According to BEEF-vdW, the (110) surface of Rh₄PtAl₅ (P4/mmm, no. 123) (4.2 Å thick layer) has a near-Fermi-level density of states (DOS, window half-width ≈ 0.2 eV) of 0.536 states/eV per atom.
At the hybrid DFT (HSE06) level, the (001) surface of CoCu₂ (P2/m, no. 10) (18.5 Å thick layer) shows an electron work function of 4.83 eV.